Calculated properties

r2SCAN on HSE06 geometries gives substitutional Al adjacent to Co at an interstitial site (Al_Si–Co_i) in elemental silicon-I (charge 0, spin 1, about C3v symmetry, nucleus: Al with 4 Si at 2.38 to 2.47 Å and 1 Co at 2.42 Å, part of the defect, 2.42 Å from the atom with the most spin) a ²⁷Al nuclear quadrupole coupling constant (NQCC) of -11.3 MHz and a spin density integrated over the atom's Voronoi cell of 0.073 electrons.
r²SCAN predicts that a Zn atom (bonded to 4 O; 3.76 Å from the defect) at an O vacancy holding one H (charge +1; as H on metal; the missing O was bonded to 1 In, 1 Ga and 2 Zn; nearest metals Ga at 1.9 Å, Zn at 2.0 Å, Zn at 2.4 Å, In at 2.8 Å and Zn at 3.6 Å) in amorphous In-Ga-Zn-O (In:Ga:Zn = 1:3:6) (remark: such values missed their lab check; a learned potential made the glass) has a C_Q (e²qQ/h) of ⁶⁷Zn of 18.0 MHz and a quadrupolar asymmetry of 0.69.
HSE06 ΔSCF gives a C atom (bonded to 4 Si at 1.86 to 1.91 Å; 2.2 Å from the defect's centre; 3.8 Å into the 4H-SiC from the interface at the Si face (0001) of 4H-SiC) at interstitial H (charge -1; 2.5 Å into the 4H-SiC from the interface at the Si face (0001) of 4H-SiC) in a stack of SiO2 on the (0001) and (000-1) surfaces of 4H-SiC (remark: atoms' shifts narrowly missed their lab check; one small model of the interface) a C 1s XPS peak shift toward higher binding energy relative to the mean line inside defect-free 4H-SiC of -0.65 eV.
r2SCAN on r2SCAN+rVV10 geometries gives the reaction Si-N + H2O → Si-OH + H-N of one molecule with one Si-N bond in Si44N62H26 model of a-SiN:H with 20% hydrogen content (for one representative 1.8 Å Si–N bond, attacked Si coordinated by 4 N, leaving N by 3 Si, at 113° and 140° to the breaking bond) (remark: not checked against measurements; the glass is a bond-switching model; includes a lasting rearrangement of the glass) a reactant complex energy with respect to the isolated molecule and the empty glass of -0.07 eV.
r²SCAN predicts that an extra O atom in amorphous WN (in one cell, at the most stable site, with nearby atoms W 2.08, W 2.10, W 2.12, W 2.18 Å away) (remark: a learned potential made the glass) has an AIM charge of O of -1.20 e, an estimated oxygen partial volume v_O of 4.2 Å^3 and a displacement of the most displaced host atom (W) of 0.19 Å.
optB88-vdW//r2SCAN+rVV10 predicts that the reaction Mo(NtBu)2(NMe2)2 → Mo(NtBu)2(NMe2)* + NMe2* (Mo(NtBu)2(NMe2)2 = bis(tert-butylimido)bis(dimethylamido)molybdenum) at a full inhibitor layer of butanethiol (bound by BuSH → C4H9S* + ½ H2; 5.6 per nm²) on bare TiN(100) surface (1.78 nm² supercell) (remark: not checked against measurements; a surface atom is drawn up, over an unknown barrier; from a constrained structure, not a true saddle; its electronic state is in doubt; the reference layer relaxed to a lower form) has a ΔE_TS (vs. separated reactants) of 5.30 eV, an energy barrier with respect to the adsorbed state of 6.13 eV and a shift of the transition-state energy by the inhibitor, inhibited less uninhibited surface, each at its best site of 7.93 eV.
RPBE//rev-vdW-DF2 gives the reaction Ir(acac)* + O* → Ir* + CH3C(O)2CHC(CH3)O* on Ir(111) (acac: acetylacetonate) (remark: the saddle is only one stage's, and another may be higher; DFT didn't follow the whole path) an activation energy relative to the separately adsorbed reactants of 1.60 eV.
transition-state theory on rev-vdW-DF2//r2SCAN+rVV10 gives the reaction O-H* + Hf(NMe2)4 → O-Hf(NMe2)3* + HNMe2 (Hf(NMe2)4 = tetrakis(dimethylamido)hafnium) at a full inhibitor layer of aniline (bound by aniline + OH* → C6H6N* + H2O; 2.7 per nm²) on a-TiO2 slab with 4.1 surface OH per nm² (1.46 nm² surface unit cell, gas-phase pressure of 10 Pa) (remark: not checked against measurements; one patch of a glass that a learned potential made; with estimated vibrations) an Arrhenius activation energy at 250 °C, relative to the adsorbed state of 1.02 eV, a log10 of the forward rate constant from the adsorbed state (s⁻¹) at 250 °C of 3.3 and a log10 γ (γ = reaction probability per collision) at 250 °C of -2.8.
DD-PBE0 gives H_i defect in amorphous In-Ga oxide, cation ratio In:Ga = 2:1 (avg. over sites) (remark: a learned potential made the glass; not checked against measurements; in r2SCAN it would probably ionise first at some sites) a lowest single-jump barrier, M–H → M′–H, charge -1 of 0.80 eV.
r²SCAN predicts that an O atom (bonded to 2 In, 1 Ga and 1 Zn; 3.53 Å from the defect) at an O vacancy (charge 0; the missing O was bonded to 1 In and 3 Ga; nearest metals Ga at 1.8 Å, Ga at 2.3 Å, Ga at 2.3 Å, In at 2.4 Å and Ga at 3.6 Å) in InGaZnO4 in the amorphous state (remark: not checked against measurements; a learned potential made the glass; it may ionize in a larger cell; with the core hole its sign may differ) has an O 1s binding energy shift in the initial-state approximation, relative to the O mean in the pristine film of -0.30 eV and a change in the atom's initial-state O 1s binding energy on introducing the defect of 0.03 eV.
RPBE predicts that interstitial N at the coincidence interface of C54 TiSi2(001) with Ru(0001) (one solute atom every 0.79 nm², ruthenium strained 2% and 1.4% to fit a 1:3 ratio of surface cells at 29.9° rotation, in the setting with a shortest and c longest) (remark: the same calculation in r2SCAN missed its lab check; an idealized interface, with no sites tried inside the Ru; the conductor would break within itself first) has a change in ideal work of separation per segregant atom, Rice-Wang thermodynamic model, segregant on the Ru fracture surface (negative if embrittling) of -1.61 eV.
r2SCAN+rVV10 gives wurtzite GaN with Lu on 33.3% of the cation sites (stress-free, one quasi-random Ga32Lu16N48 cell, uniform polarization reversal through the layered hexagonal structure) (remark: this method missed its lab check; real films switch at far lower fields) an E_c (intrinsic, max. path slope, forward) of 22.1 MV/cm and an intrinsic switching field from the maximum slope of the energy path, backward of 22.1 MV/cm.
PBEsol ΔSCF on r2SCAN geometries predicts that a substitutional N impurity at the O site adjacent to H at an interstitial site (N_O–H_i) in tetragonal rutile tin(IV) oxide (charge 0, atom: O with 3 Sn at 2.04 to 2.08 Å, 2.7 Å from the defect) (remark: such values missed their lab check) has a change in oxygen 1s binding energy from its perfect-crystal value of -0.15 eV.
transition-state theory on PBE0-D3(BJ) gives the gas-phase reaction HfF4 + H2S → HfF3(SH) + HF (remark: not checked against measurements; the saddle lies below the separated products; the barrier from the reactants' complex may be much higher) a log10 of the pseudo-first-order rate constant in s⁻¹ at 100 Pa of co-reactant and 200 °C of -1.7, a log10 of the pseudo-first-order rate constant in s⁻¹ at 100 Pa of co-reactant and 300 °C of -0.8 and a log10 of the pseudo-first-order rate constant in s⁻¹ at 100 Pa of co-reactant and 400 °C of -0.2.
r²SCAN gives an O atom (bonded to 1 Ga and 2 Zn; 3.38 Å from the defect) at an O vacancy (charge +2; the missing O was bonded to 1 In and 2 Ga; nearest metals In at 2.0 Å, Ga at 2.6 Å, Ga at 2.7 Å, Zn at 3.1 Å and Zn at 3.3 Å) in amorphous In-Ga-Zn-O (In:Ga:Zn = 2:1:1) (remark: not checked against measurements; a learned potential made the glass; without the cell's charged background, about 0.2 eV higher per unit of positive charge; with the core hole its sign may differ) an O 1s binding energy shift in the initial-state approximation, relative to the O mean in the pristine film of -0.47 eV and a change in the atom's initial-state O 1s binding energy on introducing the defect of 0.06 eV.
HSE06 on r2SCAN geometries gives an O atom (bonded to 1 Ga and 3 Zn at 1.86 to 2.02 Å) in amorphous In-Ga-Zn-O (In:Ga:Zn = 3:1:2) (quenched, defect-free, sample ID 5) (remark: such values missed their lab check; a learned potential made the glass) a ¹⁷O quadrupole coupling constant (C_Q) of -2.42 MHz.